Relaxed structures from a DFT study of interstitial H near the interface of Al2O3 on In-terminated InAs(001)

They can include metastable forms and reference structures, such as a clean host or a free molecule. Learned potentials proposed many of the starting structures, and made any amorphous part.

A periodic cell (Al124As80H5In96O208, charge +1), relaxed in HSE06:
513
Lattice="12.2171 12.2171 0 -12.2171 12.2171 0 -0.1269 -0.2775 28.9809" pbc="T T T"
In 3.306 17.694 0.073
In -9.469 12.372 0.301
In 2.688 12.405 0.308
In -5.883 8.716 0.392
In -0.189 9.04 0.405
In 6.262 8.735 0.545
In -3.25 6.139 0.578
In 9.295 11.731 0.649
In 6.139 15.243 0.599
In -3.241 18.421 0.643
In -2.865 11.75 0.728
In -6.084 15.422 0.743
In -0.271 21.166 0.693
As 1.6 3.774 1.251
H 0.796 5.061 1.348
As 1.421 16.432 1.497
As 4.381 7.243 1.57
As 4.496 19.563 1.653
As 1.481 10.588 1.778
As 1.493 22.814 1.795
As 10.727 13.511 1.893
As -1.456 13.608 1.862
As -7.748 13.702 1.864
As 4.405 13.719 1.857
As -4.823 10.583 1.954
As 7.404 10.606 1.988
As -1.567 7.5 2.051
As 7.535 16.828 2.116
As -4.618 16.873 2.242
As -1.65 19.667 2.275
In 3.155 8.988 3.124
In 3.04 21.189 3.222
In 9.127 15.131 3.299
In 0.086 18.031 3.279
In -3.181 9.08 3.425
In 0.035 12.076 3.431
In 5.92 12.18 3.435
In -3.027 15.145 3.432
In 2.879 15.213 3.363
In 3.003 2.99 3.457
In 5.871 6.221 3.475
In 8.989 9.118 3.528
In -6.271 12.133 3.464
In 5.923 18.286 3.516
In 0.031 24.296 3.459
In -0.28 6.249 3.857
As 1.527 19.674 4.806
As 1.614 7.62 4.92
As -7.758 10.509 4.883
As 4.462 10.534 4.877
As -1.591 10.591 4.912
As -4.652 13.641 4.898
As 7.572 13.655 4.876
As -1.484 16.641 4.926
As 4.415 16.686 4.943
As -1.611 4.356 4.984
As 4.459 4.55 4.97
As -4.689 7.565 4.967
As 7.505 7.572 5.028
As 1.477 13.643 4.95
As -10.73 13.664 4.955
As -1.575 22.818 4.953
In -3.18 5.973 6.443
In -0.052 9.068 6.445
In -9.228 12.071 6.435
In -3.137 12.098 6.446
In 2.995 12.079 6.425
In 9.073 12.122 6.446
In -6.192 15.178 6.423
In 6.016 15.155 6.407
In -3.106 18.19 6.377
In -0.051 21.181 6.364
In -0.049 2.908 6.531
In -6.19 9.08 6.486
In 6.004 9.113 6.505
In -0.064 15.109 6.502
In 2.963 18.231 6.495
In 2.956 6.025 6.554
As -1.599 7.485 7.925
As -7.699 13.611 7.936
As 4.526 13.601 7.945
As -4.648 16.694 7.927
As -1.599 19.699 7.927
As 1.437 22.754 7.904
As 1.424 4.472 8.029
As 4.533 7.54 8.023
As -4.662 10.597 7.997
As 1.459 10.59 7.962
As 7.549 10.623 8.009
As -1.634 13.618 7.988
As 10.583 13.631 7.994
As 1.443 16.666 7.993
As 7.532 16.666 7.956
As 4.54 19.729 7.989
In -9.199 9.087 9.445
In -0.097 24.27 9.443
In -0.154 5.958 9.544
In -3.133 9.003 9.464
In 3.013 9.1 9.493
In -6.186 12.13 9.528
In -0.098 12.082 9.483
In -9.239 15.12 9.478
In 2.986 15.116 9.472
In -3.165 15.166 9.486
In 9.056 15.171 9.512
In -0.14 18.146 9.496
In -6.159 18.186 9.515
In 6.037 18.172 9.531
In -3.135 21.235 9.456
In 6.028 12.137 9.563
As 1.492 19.695 10.846
As 1.476 7.51 10.899
As 1.406 1.384 10.976
As -4.624 7.469 11.023
As -1.599 10.528 10.967
As -7.738 10.618 11.026
As 10.607 10.552 10.968
As 1.426 13.613 10.997
As -4.68 13.684 11.041
As -7.703 16.615 10.998
As 4.53 16.582 11.013
As -4.634 19.714 11.025
As -1.659 4.414 11.109
As 4.468 10.637 11.074
As 7.544 13.693 11.074
As -1.652 16.625 11.076
In 0.022 21.224 12.348
In 2.948 5.966 12.424
In 0.03 9.046 12.432
In -3.125 12.086 12.447
In 2.944 18.152 12.393
In -6.195 9.014 12.477
In 6.016 9.031 12.512
In 9.102 12.112 12.495
In -0.123 2.819 12.586
In -9.265 12.18 12.556
In 2.92 12.174 12.622
In -6.231 15.14 12.637
In -0.121 15.05 12.574
In -3.124 18.212 12.615
In -3.129 5.997 12.665
In 6.002 15.137 12.694
As -1.383 7.502 13.939
As 4.384 7.522 13.931
As -4.725 10.646 13.912
As 7.487 10.674 13.949
As -1.384 19.719 13.886
As 4.365 19.737 13.869
As 1.436 4.428 13.984
As 1.462 16.625 13.978
As 1.419 22.776 13.96
As 1.34 10.641 14.067
As -1.586 13.442 14.128
As 10.647 13.458 14.205
As -7.768 13.604 14.205
As -4.783 16.762 14.171
As 7.442 16.764 14.239
As 4.441 13.615 14.254
In 9.218 9.157 15.134
In -3.022 9.158 15.171
In -3.492 14.779 15.283
In 8.754 14.81 15.41
In 3.17 3.267 15.539
In -9.277 9.132 15.518
In 2.93 9.169 15.52
In 0.032 18.166 15.494
In -0.006 5.917 15.559
In 5.725 6.003 15.649
H -3.987 7.702 15.637
In 3.154 15.484 15.61
In 5.641 18.239 15.615
H -4.001 19.952 15.605
In -6.344 11.845 15.675
In 5.878 11.884 15.735
In -0.196 23.884 15.698
In -0.307 11.806 15.865
O -5.036 13.514 15.962
O 7.194 13.542 16.039
O -7.466 10.061 16.097
O 4.739 10.079 16.142
O -1.23 22.142 16.242
O -1.25 9.949 16.277
O 4.014 4.988 16.493
O 3.975 17.228 16.528
O -1.321 17.318 16.667
O -1.339 5.126 16.797
O -5.841 7.507 16.916
O 6.403 7.535 16.932
O 1.4 6.658 17.001
O 1.377 18.922 16.969
O 3.792 7.668 17.137
O 3.773 19.901 17.063
Al -7.053 8.738 17.198
Al 5.166 8.741 17.218
O 1.29 12.243 17.211
O -11.065 12.283 17.22
O -3.97 9.783 17.252
O 8.355 9.798 17.281
O -3.208 14.856 17.307
O 2.387 2.591 17.352
O 2.346 14.793 17.404
O 1.751 9.561 17.466
O 8.915 14.885 17.455
O -2.465 19.924 17.53
O 1.766 21.836 17.461
Al 3.053 6.072 17.581
O -2.487 7.72 17.592
Al -4.279 8.043 17.576
Al 7.97 8.069 17.569
O -0.762 13.697 17.607
Al -2.432 18.14 17.635
Al 3.009 18.319 17.621
Al -4.991 13.508 17.72
O -4.065 17.501 17.695
O -0.752 1.821 17.82
Al -2.408 5.953 17.812
Al -1.469 9.164 17.835
Al 7.261 13.557 17.805
Al -1.507 21.421 17.821
O -6.214 12.231 17.906
Al 0.925 1.669 17.957
O -4.042 5.338 17.961
O 6.025 12.259 17.96
Al 0.923 13.808 17.971
Al 1.339 8.018 18.134
Al 1.336 20.282 18.106
Al -10.365 11.138 18.37
Al 1.895 11.074 18.359
O -3.569 12.629 18.357
Al -3.985 15.944 18.442
Al -3.578 10.908 18.517
Al 8.68 10.958 18.539
O 8.673 12.679 18.464
O -6.561 9.582 18.616
O 5.74 9.587 18.61
Al -2.234 13.891 18.563
O -5.504 14.992 18.588
Al 8.2 15.972 18.632
Al 9.993 13.977 18.731
O -1.82 10.604 18.798
O 10.435 10.664 18.806
O 6.725 14.965 18.793
O -0.221 8.407 18.902
O 3.447 11.382 18.941
O -8.793 11.497 18.87
O -0.216 20.694 18.862
Al 2.946 3.114 18.966
O 2.639 4.853 18.96
Al -7.133 11.204 18.983
Al 5.126 11.193 19.013
O 2.584 17.041 18.972
Al 2.83 15.3 19.054
O 2.484 19.508 19.22
O 2.448 7.331 19.312
O -4.67 7.712 19.305
O 7.626 7.66 19.314
O -6.686 17.342 19.344
O -2.239 18.093 19.379
O -2.1 5.976 19.547
O 5.53 17.309 19.457
O 1.607 2.129 19.618
O 1.473 14.294 19.648
O -3.062 15.137 19.735
O 0.795 11.452 19.825
O -2.966 3.066 19.89
Al -5.802 6.465 19.891
Al 6.385 6.478 19.875
O -11.434 11.551 19.855
Al -6.395 15.748 19.93
O -4.218 10.23 19.967
O 8.021 10.23 19.951
Al -1.01 11.463 20.102
O 4.186 14.826 20.117
O -7.957 14.858 20.068
Al 5.76 15.724 20.077
Al -5.669 9.119 20.188
Al 6.583 9.146 20.212
Al 11.2 11.515 20.155
O -1.549 13.123 20.171
O -0.707 15.678 20.16
O 0.244 18.449 20.246
O 5.296 7.8 20.346
O 10.621 13.156 20.32
Al 1.993 5.672 20.437
O 0.287 6.142 20.366
O -6.94 7.758 20.36
Al -1.081 17.311 20.413
Al 1.905 17.855 20.418
Al -0.606 7.757 20.545
Al 3.585 7.897 20.532
Al -0.598 20.055 20.498
Al 3.567 20.07 20.506
O -0.626 3.381 20.551
Al -1.042 5.022 20.567
Al -3.192 18.93 20.665
O -6.692 10.738 20.777
O 5.561 10.738 20.787
O -2.325 20.453 20.829
Al -3.114 6.594 20.92
O -2.336 8.162 21.006
Al 0.894 2.807 21.083
O -9.269 9.377 21.085
Al 0.569 14.966 21.133
O 2.993 9.385 21.247
Al -2.124 14.552 21.168
O -4.722 18.28 21.196
O -4.724 6.044 21.26
Al 1.598 12.089 21.334
Al -2.097 2.39 21.39
Al -3.32 9.727 21.429
Al 8.934 9.759 21.407
Al -10.673 12.169 21.393
O -5.414 15.785 21.39
O 3.123 6.514 21.508
O -1.654 10.569 21.495
O 10.595 10.557 21.533
O -8.919 12.329 21.53
O -6.202 13.263 21.489
O 3.049 18.693 21.493
O 1.819 4.214 21.617
O 3.344 12.235 21.593
Al -7.903 13.823 21.603
O 6.686 15.779 21.596
O 1.562 16.425 21.565
O 5.926 13.287 21.671
Al 4.211 13.822 21.658
O -1.976 17.99 21.765
O -2.053 5.498 21.91
O -4.883 8.786 21.926
O 7.394 8.787 21.927
Al -8.18 10.642 21.872
O 0.261 20.539 21.909
O 0.257 8.252 21.954
Al 4.104 10.606 21.956
O 0.844 1.402 22.129
O 0.997 13.512 22.106
Al -5.681 11.705 22.224
Al 6.596 11.728 22.253
O -3.37 13.912 22.3
O 0.845 10.886 22.389
O -3.988 11.135 22.404
O 8.27 11.162 22.352
O 8.783 13.887 22.354
Al -5.098 14.387 22.437
O 0.829 23.147 22.405
Al 1.636 9.295 22.457
O -0.915 14.969 22.471
Al 1.71 21.547 22.477
Al 7.082 14.375 22.621
Al -5.072 17.276 22.621
Al -5.134 5.104 22.73
Al 4.119 6.391 22.929
O -6.878 17.366 22.872
O -1.226 2.983 22.984
Al -0.792 10.756 23.038
O -8.057 14.786 23.011
O 3.826 14.87 22.955
O 5.262 17.349 23.005
Al 3.994 18.571 22.966
Al -0.774 22.993 23.082
O -7.402 7.846 23.159
O 4.866 7.919 23.168
O 5.375 10.919 23.195
O -6.975 11.084 23.206
Al -5.694 8.084 23.346
O -9.237 10.268 23.323
O -3.494 16.754 23.325
Al 1.394 16.795 23.324
Al 1.644 4.634 23.41
O 0.231 5.613 23.441
Al 6.578 8.132 23.376
Al -3.223 12.436 23.389
Al 8.987 12.409 23.442
O 0.065 17.906 23.429
O -3.741 4.31 23.533
O -1.362 12.402 23.498
O 10.86 12.428 23.508
Al -1.821 17.514 23.513
Al -1.72 4.925 23.612
O 3.014 10.415 23.618
Al -0.047 13.795 23.562
Al -0.051 19.777 23.588
Al -0.146 1.699 23.651
O -5.1 12.907 23.672
Al 0.036 7.414 23.778
O 1.749 8.262 23.83
O 7.173 12.792 23.8
O 1.703 20.365 23.804
O -5.471 15.421 23.92
Al 4.79 15.906 23.914
Al -7.214 15.968 23.933
O -4.967 18.803 23.939
O -4.972 6.578 23.967
O 2.784 17.699 24.031
O 3.041 5.572 24.09
O -0.802 9.435 24.173
O 6.348 15.055 24.195
O 0.996 15.346 24.237
O -0.665 21.6 24.187
O 1.197 3.16 24.259
O -1.697 6.704 24.279
O -1.708 19.18 24.296
Al -8.251 11.11 24.415
Al 4.271 11.333 24.452
O -5.64 9.028 24.903
Al -3.847 15.899 24.857
O 6.591 9.072 24.973
O 8.95 11.332 24.952
O -3.421 11.512 25.007
Al -3.832 3.624 25.142
Al 2.601 9.225 25.06
O 4.545 12.914 25.067
O -8.76 12.539 25.151
O 0.637 13.105 25.211
O -2.088 16.45 25.197
O 0.529 0.992 25.265
Al -5.377 13.283 25.348
Al 6.506 13.503 25.34
O -2.095 4.143 25.355
Al 2.335 20.964 25.364
Al -4.75 10.393 25.486
Al 7.506 10.462 25.55
O -7.483 16.618 25.59
O 4.508 16.692 25.554
O 0.33 7.582 25.654
O -8.087 9.934 25.732
O -3.872 14.241 25.706
Al 3.311 17.995 25.732
Al -4.996 18.555 25.703
Al 1.347 2.478 25.844
Al 3.819 6.022 25.762
Al -4.822 6.399 25.762
O 3.491 7.857 25.795
O 4.209 10.212 25.804
Al 1.321 14.666 25.822
O 3.592 19.748 25.79
Al -0.303 9.35 25.875
O 8.204 14.223 25.907
Al -0.236 21.548 25.943
O 1.451 22.465 25.931
Al -1.645 6.917 26.012
O 1.348 10.209 26
Al -1.927 19.103 26.013
Al -7.029 8.359 26.093
Al 5.143 8.507 26.103
O -5.897 11.652 26.051
O -6.668 14.212 26.1
O -4.838 16.812 26.075
O 0.862 20.081 26.088
O -4.916 4.62 26.178
O 5.599 6.788 26.262
O 6.485 11.734 26.25
Al -11.481 11.819 26.349
Al 0.618 11.823 26.432
O -3.373 7.09 26.473
O -0.946 11.036 26.467
Al 9.717 11.21 26.547
Al -8.218 13.465 26.455
O -3.601 19.318 26.475
O -0.81 23.18 26.459
O -6.248 6.896 26.592
Al -2.637 11.32 26.61
Al 4.132 13.606 26.635
O 5.668 14.466 26.735
O 2.771 14.564 26.678
Al -1.242 16.294 26.718
O -9.399 14.679 26.808
Al -6.239 15.871 26.788
Al 5.7 16.265 26.772
O -1.511 20.61 26.84
Al -1.217 4.057 26.862
O 2.417 5.634 26.874
O -1.455 8.47 26.948
O -3.789 9.966 26.89
O 8.466 9.98 26.945
O -0.766 18.001 26.872
O -0.678 5.726 27.026
Al -7.226 10.887 26.995
O 0.243 15.404 26.973
O 0.314 3.193 27.058
Al 0.911 6.638 27.06
Al 5.145 10.978 27.134
O 2.262 17.807 27.14
Al 0.773 18.83 27.323
Al -3.508 14.249 27.478
Al 8.75 14.021 27.614
Al -3.087 8.564 27.707
O -6.713 9.372 27.66
O 5.546 9.365 27.693
O -8.09 12.184 27.76
O 4.08 12.195 27.771
O 9.49 12.421 27.75
O -3.124 12.534 27.79
O -2.075 15.167 27.831
Al -3.115 20.79 27.77
O -2.054 2.85 27.871
O -11.17 12.593 27.943
O 0.943 12.629 28.002
O -5.037 14.868 28.036
In 2.916 4.112 28.178
H -2.859 5.045 28.157
O -7.248 16.214 28.244
H -2.819 17.384 28.204
O 1.029 7.629 28.441
O 5.02 16.497 28.393
In -0.294 1.921 28.752
In -0.186 14.395 28.803
O -4.133 7.74 28.919
O -2.152 9.754 28.946
O 7.592 13.963 28.867
O 0.84 19.485 28.892
O -4.223 19.962 28.93
O -2.134 21.877 28.971

A periodic cell (Al124As80H5In96O208, net moment 1 μB), relaxed in HSE06:
513
Lattice="12.2171 12.2171 0 -12.2171 12.2171 0 -0.1269 -0.2775 28.9809" pbc="T T T"
In 3.307 17.694 0.072
In -9.474 12.38 0.301
In 2.682 12.417 0.307
In -5.881 8.724 0.401
In -0.186 9.049 0.418
In 6.263 8.738 0.549
In -3.251 6.144 0.58
In 6.138 15.257 0.611
In -3.238 18.427 0.65
In 9.3 11.73 0.655
In -2.864 11.75 0.731
In -6.083 15.428 0.744
In -0.27 21.171 0.702
As 1.591 3.784 1.253
H 0.79 5.075 1.344
As 1.418 16.435 1.491
As 4.382 7.244 1.57
As 4.492 19.568 1.648
As 1.483 10.597 1.783
As 1.494 22.819 1.796
As 10.727 13.515 1.892
As -1.459 13.613 1.858
As -7.752 13.711 1.863
As 4.403 13.726 1.857
As -4.824 10.589 1.957
As 7.402 10.61 1.989
As -1.566 7.503 2.052
As 7.536 16.839 2.123
As -4.617 16.878 2.243
As -1.648 19.671 2.283
In 3.155 8.989 3.126
In 3.04 21.191 3.224
In 9.126 15.134 3.302
In 0.089 18.029 3.285
In -3.182 9.083 3.429
In 0.029 12.083 3.431
In 5.916 12.186 3.436
In -3.029 15.142 3.434
In 2.874 15.221 3.362
In 3.001 2.998 3.461
In 5.87 6.224 3.477
In 8.987 9.122 3.533
In -6.276 12.14 3.466
In 5.916 18.297 3.517
In 0.03 24.299 3.46
In -0.266 6.238 3.843
As 1.523 19.679 4.809
As 1.613 7.621 4.918
As -7.76 10.514 4.885
As 4.461 10.536 4.878
As -1.592 10.594 4.915
As -4.656 13.644 4.901
As 7.569 13.659 4.876
As -1.489 16.643 4.927
As 4.412 16.691 4.943
As -1.61 4.361 4.982
As 4.459 4.555 4.974
As -4.692 7.569 4.97
As 7.503 7.575 5.032
As 1.475 13.648 4.951
As -10.731 13.668 4.956
As -1.576 22.823 4.956
In -3.18 5.976 6.443
In -0.054 9.067 6.444
In -9.229 12.074 6.437
In -3.14 12.101 6.447
In 2.992 12.082 6.425
In 9.071 12.127 6.447
In -6.194 15.181 6.427
In 6.012 15.159 6.407
In -3.107 18.191 6.382
In -0.052 21.184 6.367
In -0.051 2.912 6.531
In -6.193 9.087 6.488
In 6.002 9.117 6.508
In -0.067 15.114 6.503
In 2.959 18.236 6.495
In 2.955 6.03 6.555
As -1.601 7.488 7.926
As -7.701 13.615 7.941
As 4.524 13.603 7.946
As -4.65 16.697 7.932
As -1.602 19.703 7.93
As 1.435 22.759 7.907
As 1.424 4.475 8.03
As 4.532 7.543 8.027
As -4.664 10.601 8
As 1.457 10.592 7.962
As 7.548 10.627 8.011
As -1.635 13.62 7.99
As 10.581 13.634 7.996
As 1.441 16.669 7.994
As 7.53 16.669 7.956
As 4.539 19.732 7.991
In -9.201 9.09 9.444
In -0.098 24.273 9.445
In -0.157 5.959 9.543
In -3.136 9.005 9.464
In 3.012 9.104 9.494
In -6.188 12.134 9.53
In -0.099 12.084 9.482
In -9.242 15.122 9.481
In 2.982 15.118 9.471
In -3.166 15.168 9.487
In 9.053 15.174 9.512
In -0.144 18.148 9.496
In -6.162 18.187 9.52
In 6.035 18.173 9.531
In -3.138 21.237 9.458
In 6.027 12.141 9.563
As 1.491 19.697 10.847
As 1.475 7.509 10.899
As 1.403 1.388 10.98
As -4.626 7.47 11.025
As -1.601 10.53 10.968
As -7.739 10.621 11.028
As 10.604 10.555 10.971
As 1.424 13.615 10.998
As -4.68 13.687 11.045
As -7.706 16.616 11.003
As 4.528 16.583 11.015
As -4.636 19.717 11.029
As -1.661 4.414 11.111
As 4.469 10.64 11.075
As 7.543 13.696 11.078
As -1.653 16.625 11.079
In 0.019 21.226 12.347
In 2.944 5.966 12.427
In 0.026 9.043 12.427
In -3.126 12.088 12.448
In 2.941 18.152 12.393
In -6.198 9.015 12.475
In 6.013 9.032 12.514
In 9.101 12.115 12.497
In -0.128 2.82 12.589
In -9.266 12.182 12.555
In 2.923 12.179 12.617
In -6.233 15.141 12.64
In -0.124 15.05 12.576
In -3.127 18.211 12.614
In -3.132 5.996 12.662
In 6 15.139 12.695
As -1.386 7.501 13.938
As 4.383 7.519 13.935
As -4.726 10.647 13.912
As -1.386 19.72 13.886
As 4.364 19.737 13.87
As 1.431 4.428 13.989
As 7.485 10.675 13.951
As 1.459 16.627 13.981
As 1.417 22.778 13.961
As 1.346 10.637 14.057
As -1.586 13.441 14.133
As 10.644 13.459 14.21
As -7.769 13.603 14.208
As -4.784 16.762 14.175
As 7.439 16.766 14.243
As 4.439 13.616 14.257
In 9.22 9.159 15.131
In -3.021 9.158 15.166
In -3.493 14.778 15.283
In 8.75 14.811 15.41
In 3.169 3.266 15.538
In -9.279 9.131 15.512
In 2.93 9.168 15.515
In 0.028 18.168 15.494
In -0.011 5.919 15.56
In 5.724 6 15.649
H -3.988 7.706 15.646
In 3.154 15.486 15.609
In 5.639 18.238 15.615
H -4 19.957 15.617
In -6.345 11.844 15.674
In 5.876 11.884 15.734
In -0.198 23.883 15.696
In -0.298 11.791 15.845
O -5.038 13.513 15.963
O 7.191 13.543 16.043
O -7.471 10.063 16.101
O 4.734 10.079 16.148
O -1.23 22.141 16.245
O -1.249 9.944 16.276
O 4.012 4.985 16.496
O 3.972 17.229 16.532
O -1.325 17.321 16.67
O -1.344 5.13 16.801
O -5.847 7.509 16.918
O 6.398 7.535 16.936
O 1.397 6.657 17.004
O 1.372 18.922 16.974
O 3.787 7.666 17.149
O 3.767 19.903 17.069
Al -7.06 8.739 17.2
Al 5.161 8.74 17.222
O 1.278 12.245 17.212
O -11.068 12.285 17.222
O -3.975 9.79 17.25
O 8.351 9.802 17.282
O -3.218 14.857 17.31
O 2.385 2.592 17.354
O 2.346 14.793 17.404
O 1.749 9.564 17.465
O 8.914 14.887 17.458
O -2.467 19.927 17.536
O 1.765 21.839 17.465
Al 3.05 6.069 17.579
O -2.491 7.724 17.596
Al -4.283 8.05 17.571
Al 7.968 8.073 17.565
O -0.764 13.722 17.615
Al -2.436 18.143 17.638
Al 3.005 18.32 17.621
Al -4.99 13.512 17.72
O -4.069 17.505 17.702
O -0.752 1.827 17.825
Al -2.414 5.958 17.814
Al -1.469 9.165 17.835
Al 7.259 13.558 17.806
Al -1.508 21.422 17.823
O -6.213 12.233 17.91
Al 0.925 1.671 17.958
O -4.047 5.34 17.969
O 6.024 12.26 17.964
Al 0.919 13.814 17.969
Al 1.34 8.02 18.133
Al 1.336 20.285 18.107
Al -10.365 11.14 18.37
Al 1.891 11.077 18.357
O -3.569 12.633 18.361
Al -3.99 15.946 18.445
Al -3.579 10.912 18.516
Al 8.677 10.96 18.54
O 8.672 12.681 18.467
O -6.566 9.585 18.618
O 5.736 9.589 18.612
Al -2.236 13.898 18.564
O -5.508 14.994 18.59
Al 8.198 15.972 18.634
Al 9.991 13.98 18.732
O -1.822 10.605 18.797
O 10.433 10.666 18.808
O 6.723 14.966 18.794
O -0.222 8.407 18.901
O 3.443 11.387 18.94
O -8.795 11.502 18.874
O -0.216 20.697 18.864
Al 2.944 3.117 18.966
O 2.637 4.855 18.961
Al -7.135 11.207 18.984
Al 5.122 11.194 19.013
O 2.581 17.042 18.973
Al 2.828 15.301 19.053
O 2.479 19.509 19.225
O 2.439 7.335 19.322
O -4.672 7.717 19.302
O 7.624 7.664 19.314
O -6.689 17.344 19.345
O -2.24 18.096 19.382
O -2.101 5.98 19.548
O 5.526 17.311 19.457
O 1.607 2.13 19.62
O 1.472 14.296 19.648
O -3.065 15.142 19.738
O 0.792 11.454 19.824
O -2.966 3.068 19.893
Al -5.802 6.467 19.884
Al 6.384 6.481 19.872
O -11.436 11.553 19.856
Al -6.398 15.75 19.931
O -4.22 10.233 19.966
O 8.019 10.233 19.952
Al -1.013 11.467 20.1
O 4.184 14.827 20.116
O -7.959 14.859 20.07
Al 5.757 15.726 20.076
Al -5.671 9.12 20.186
Al 6.581 9.147 20.21
Al 11.199 11.517 20.154
O -1.552 13.126 20.173
O -0.71 15.681 20.163
O 0.241 18.45 20.248
O 5.294 7.8 20.345
O 10.619 13.158 20.322
Al 1.99 5.677 20.437
O 0.283 6.141 20.367
O -6.94 7.758 20.358
Al -1.083 17.314 20.416
Al 1.903 17.858 20.417
Al -0.608 7.757 20.543
Al 3.584 7.898 20.534
Al -0.6 20.057 20.498
Al 3.566 20.071 20.506
O -0.627 3.382 20.552
Al -1.045 5.022 20.566
Al -3.194 18.932 20.665
O -6.693 10.74 20.779
O 5.558 10.74 20.787
O -2.327 20.455 20.83
Al -3.116 6.596 20.921
O -2.337 8.164 21.007
Al 0.894 2.81 21.084
O -9.269 9.379 21.086
Al 0.568 14.969 21.132
O 2.993 9.388 21.246
Al -2.125 14.554 21.17
O -4.724 18.281 21.194
O -4.726 6.045 21.255
Al 1.597 12.091 21.331
Al -2.097 2.391 21.391
Al -3.321 9.729 21.428
Al 8.932 9.761 21.407
Al -10.675 12.172 21.393
O -5.416 15.787 21.39
O 3.123 6.514 21.51
O -1.656 10.57 21.493
O 10.593 10.559 21.533
O -8.921 12.331 21.532
O -6.204 13.264 21.49
O 3.048 18.694 21.493
O 1.818 4.216 21.618
O 3.343 12.237 21.593
Al -7.905 13.825 21.603
O 6.685 15.78 21.593
O 1.561 16.428 21.564
O 5.925 13.288 21.67
Al 4.21 13.823 21.657
O -1.979 17.993 21.766
O -2.056 5.498 21.91
O 0.257 8.253 21.95
O -4.884 8.788 21.924
O 7.392 8.788 21.926
Al -8.181 10.644 21.873
O 0.259 20.542 21.909
Al 4.103 10.608 21.956
O 0.843 1.404 22.129
O 0.995 13.513 22.103
Al -5.683 11.707 22.225
Al 6.594 11.729 22.253
O -3.372 13.914 22.301
O 0.844 10.887 22.387
O -3.99 11.137 22.404
O 8.268 11.163 22.352
O 8.782 13.888 22.354
Al -5.099 14.389 22.438
O 0.828 23.149 22.405
Al 1.635 9.296 22.454
O -0.917 14.97 22.472
Al 1.708 21.549 22.476
Al 7.08 14.377 22.619
Al -5.075 17.278 22.62
Al -5.135 5.105 22.726
Al 4.117 6.392 22.931
O -6.88 17.367 22.872
O -1.228 2.984 22.984
Al -0.793 10.757 23.035
O -8.06 14.788 23.011
O 3.825 14.873 22.951
O 5.261 17.35 23.003
Al 3.994 18.573 22.965
Al -0.776 22.995 23.082
O -7.402 7.848 23.155
O 4.864 7.92 23.165
O 5.374 10.92 23.194
O -6.978 11.088 23.207
Al -5.695 8.086 23.344
O -9.239 10.27 23.324
O -3.497 16.755 23.323
Al 1.393 16.797 23.323
Al 1.642 4.636 23.41
O 0.228 5.615 23.439
Al 6.576 8.134 23.375
Al -3.224 12.437 23.39
Al 8.985 12.41 23.443
O 0.064 17.908 23.429
O -3.743 4.31 23.53
O -1.364 12.403 23.495
O 10.858 12.43 23.507
Al -1.823 17.516 23.514
Al -1.72 4.928 23.611
O 3.014 10.416 23.616
Al -0.048 13.796 23.56
Al -0.052 19.779 23.589
Al -0.147 1.701 23.651
O -5.102 12.908 23.671
Al 0.035 7.418 23.776
O 1.75 8.262 23.825
O 7.171 12.793 23.798
O 1.703 20.365 23.801
O -5.473 15.422 23.919
Al 4.788 15.908 23.913
Al -7.215 15.968 23.934
O -4.97 18.805 23.937
O -4.971 6.58 23.962
O 2.784 17.701 24.029
O 3.039 5.574 24.091
O -0.8 9.433 24.166
O 6.346 15.055 24.19
O 0.997 15.346 24.232
O -0.667 21.602 24.185
O 1.195 3.162 24.258
O -1.699 6.706 24.276
O -1.711 19.182 24.294
Al -8.254 11.114 24.417
Al 4.27 11.333 24.452
O -5.641 9.031 24.899
Al -3.848 15.901 24.856
O 6.589 9.073 24.971
O 8.948 11.333 24.952
O -3.422 11.513 25.006
Al -3.831 3.625 25.14
Al 2.6 9.225 25.056
O -8.766 12.544 25.149
O 4.541 12.915 25.062
O 0.638 13.105 25.202
O -2.09 16.453 25.194
O 0.527 0.995 25.262
Al -5.377 13.284 25.348
Al 6.504 13.504 25.337
O -2.096 4.147 25.352
Al 2.33 20.965 25.362
Al -4.752 10.394 25.485
Al 7.504 10.462 25.549
O 0.331 7.583 25.649
O -7.485 16.62 25.589
O 4.508 16.694 25.552
O -8.087 9.938 25.734
O -3.873 14.243 25.704
Al 3.312 17.997 25.731
Al -4.999 18.556 25.702
Al 1.346 2.48 25.845
Al 3.817 6.022 25.764
Al -4.825 6.398 25.757
O 3.49 7.858 25.793
O 4.207 10.212 25.804
Al 1.32 14.667 25.817
O 3.589 19.753 25.787
Al -0.305 9.35 25.87
O 8.204 14.223 25.902
Al -0.24 21.55 25.942
O 1.447 22.466 25.928
Al -1.65 6.918 26.008
O 1.346 10.208 25.992
O -5.897 11.654 26.05
Al -1.931 19.105 26.011
Al -7.032 8.362 26.093
Al 5.141 8.508 26.105
O -6.671 14.214 26.096
O -4.84 16.813 26.072
O 0.856 20.081 26.08
O -4.917 4.62 26.172
O 6.481 11.734 26.246
O 5.597 6.789 26.261
Al -11.484 11.821 26.346
Al 0.617 11.823 26.424
O -3.378 7.088 26.469
O -0.947 11.036 26.456
Al -8.221 13.466 26.454
O -3.604 19.318 26.472
O -0.813 23.183 26.454
O -6.254 6.894 26.579
Al 9.713 11.21 26.55
Al -2.637 11.319 26.611
Al 4.131 13.606 26.632
O 5.667 14.466 26.725
O 2.772 14.567 26.67
Al -1.245 16.295 26.716
O -9.4 14.684 26.807
Al -6.241 15.871 26.788
Al 5.701 16.264 26.769
O -1.516 20.613 26.834
Al -1.22 4.06 26.861
O 2.415 5.637 26.875
O -1.462 8.472 26.935
O -3.792 9.966 26.887
O 8.463 9.979 26.943
O -0.768 18.003 26.869
O -0.681 5.729 27.023
Al -7.224 10.888 26.998
O 0.24 15.406 26.962
O 0.312 3.198 27.054
Al 0.908 6.642 27.059
Al 5.143 10.979 27.135
O 2.259 17.81 27.134
Al 0.77 18.832 27.319
Al -3.509 14.25 27.477
Al 8.746 14.024 27.613
Al -3.087 8.566 27.705
O -6.709 9.373 27.657
O 5.546 9.366 27.692
O -8.089 12.187 27.757
O 4.081 12.199 27.768
O 9.48 12.422 27.751
O -3.126 12.535 27.787
O -2.077 15.171 27.827
Al -3.116 20.793 27.771
O -2.056 2.851 27.865
O -11.172 12.598 27.935
O 0.945 12.626 27.988
O -5.04 14.869 28.032
In 2.915 4.116 28.183
H -2.858 5.05 28.158
O -7.249 16.217 28.242
H -2.817 17.393 28.208
O 1.023 7.642 28.432
O 5.025 16.5 28.389
In -0.295 1.923 28.752
In -0.176 14.397 28.801
O -4.134 7.744 28.915
O -2.149 9.759 28.936
O 7.584 13.98 28.86
O 0.836 19.496 28.883
O -4.223 19.964 28.928
O -2.133 21.88 28.965
